Computed values

We ran r2SCAN molecular dynamics on the recoil ejection of Fe from the surface of clean Fe(100) surface (kick along the outward normal to the Fe atom, which has 9 Fe-Fe bonds to the surface and is outermost, 0.65 nm² cell at 0 K, one trajectory after a recoil of 5.865 eV) and found that its rise of the Fe (at 13.22 fs) is 0.58 Å, its rise of the Fe (at 24.24 fs) is 1.03 Å, its rise of the Fe (at 39.38 fs) is 1.56 Å, its rise of the Fe (at 54.33 fs) is 2.00 Å, its rise of the Fe (at 76.26 fs) is 2.53 Å and its rise of the Fe (at 103.95 fs) is 3.06 Å.